Task: estimate the optB88-vdW//r2SCAN+rVV10 result for the reaction C4H11O3Si* + H* → Si(nBu)(OH)3 at a full inhibitor layer of butyltrihydroxysilane (bound by Si(nBu)(OH)3 + OH* → SiC4H11O3* + H2O; 4.2 per nm²) on amorphous HfO2 surface with an OH density of 6.7 nm⁻² (supercell area of 1.19 nm²) (remark: r2SCAN+rVV10 missed its lab check on layers' densities and losses; one patch of a glass that a learned potential made; the reference surface relaxed to a lower form).
Answer: barrier height 0.81 eV, reaction energy ΔE, products in the adsorbed state 0.22 eV, overall reaction energy to the desorbed, non-interacting products 2.51 eV and energy cost of desorbing the volatile by-product 2.28 eV

Q: What does r2SCAN+rVV10 give for the reaction TiBr4 → TiBr3* + Br* at a full inhibitor layer of butanethiol (bound by BuSH → C4H9S* + ½ H2; 5.6 per nm²), less one molecule per cell, on clean TiN(100) surface (supercell area of 1.78 nm²) (remark: an unconfirmed saddle; the inhibitors move aside, over an unknown barrier; the reference layer relaxed to a lower form)?
A: The partial charge of the reacting N atom at the transition state from Bader analysis is -1.86 e and the partial charge of the reacting Br atom at the transition state from Bader analysis is -0.58 e.